DFT results

We ran HISS on hexagonal CuNiPdSi3Y3 [#174] and found that its cell volume per atom is 17.6 Å3/atom.
We ran PET-OMat-S+D3(BJ) (machine-learned potential) on monoclinic C8H10N2O3 [#9] (P = 4 GPa) (remark: without LO-TO splitting) and found that its highest Γ-point phonon frequency is 3267 cm⁻¹.